Simulation summary

amorphous SiO2 surface with an OH density of 4.1 nm⁻², reaction O-[C3H9Si]* + HfCl4 → O-HfCl3* + [C3H9Si]Cl at a full inhibitor layer of (dimethylamino)trimethylsilane (bound by SiMe3(NMe2) + H* → SiC3H9* + C2H7N; 2.8 per nm²), 1.45 nm² surface unit cell
functional: r2SCAN+rVV10
remark: one patch of a glass that a learned potential made; the slab has a lower form
interatomic distance between the reacting silicon and chlorine atoms at the transition state: 2.64 Å
interatomic distance between the reacting hafnium and oxygen atoms at the transition state: 2.09 Å
interatomic distance between the reacting silicon and oxygen atoms at the transition state: 2.33 Å
interatomic distance between the reacting hafnium and chlorine atoms at the transition state: 2.44 Å